Computed values

Formula  Symmetry  System  Theory  Remark  E_TS for migration along [010], with the unreconstructed defect as the energy zero [eV]  Activation energy for migration along [001] [eV]  Activation energy for diffusion along c (formation + migration), stoichiometric crystal at 300 °C [eV]  Activation energy for c-axis migration, measured from the lowest-lying metastable configuration on the path [eV]  Activated-state energy for defect transport in the c direction, measured from the unreconstructed structure [eV]
hafnium disilicide (HfSi2)  Cmcm  interstitial Hf  DFT-PBEsol  the same calculation in r2SCAN missed its lab check on diffusion in compounds; its lowest form is Hf on Si's site plus Si interstitial; a lower path may exist  4.13  1.12  7.32  0.59  1.08